| crystal | symmetry | system | theory | remark | result |
|---|---|---|---|---|---|
| wurtzite AlN | P63mc | Be on Al's site next to C on N's site, charge +1, spin 1/2, about Cs symmetry, nucleus: N with 4 Al at 1.85 to 1.91 Å, 3.16 Å from the atom with the most spin, mean of 2 alike | PBEsol on HSE06 geometries | this charge is never the stable one | a_iso(¹⁴N) 5.08 MHz; dipolar hyperfine coupling T of ¹⁴N (A∥ = A_iso + 2T) 2.20 MHz; e²Qq/h (¹⁴N) -0.36 MHz; spin-up minus spin-down electron count in the atom's Voronoi cell 0.042 electrons |
| zinc blende BN | - | carbon-hydrogen pair (C_{B}–H_{i}), charge +1, spin 1/2, about C3v symmetry, nucleus: N with 1 H at 1.04 Å and 3 B at 1.53 Å, 2.31 Å from the atom with the most spin | DFT-HSE06 | - | a_iso(¹⁴N) 36.2 MHz; dipolar hyperfine coupling T of ¹⁴N (A∥ = A_iso + 2T) 14.0 MHz; e²Qq/h (¹⁴N) 0.77 MHz; asymmetry parameter η 0.00; spin-up minus spin-down electron count in the atom's Voronoi cell 0.197 electrons; atomic s spin population ρ_s (PAW sphere) 0.015 electrons |
| wurtzite GaN | P63mc | palladium replacing gallium, charge -1, spin 1, about Cs symmetry, nucleus: N with 3 Ga at 1.87 to 1.91 Å and 1 Pd at 2.15 Å, 2.15 Å from the atom with the most spin, mean of 2 alike | DFT-HSE06 | - | a_iso(¹⁴N) 4.83 MHz; dipolar hyperfine coupling T of ¹⁴N (A∥ = A_iso + 2T) 2.23 MHz; e²Qq/h (¹⁴N) -1.01 MHz; asymmetry parameter η 0.06; spin-up minus spin-down electron count in the atom's Voronoi cell 0.112 electrons; atomic s spin population ρ_s (PAW sphere) 0.004 electrons |